Crystal  Symmetry  Case  Theory  Density of states within about 0.4 eV of the Fermi energy [states/eV per atom]
Zr2Pt3Se10  P-3m1  neutral Pt vacancy (site 2 of 2), 45-atom cell  rVV10  0.278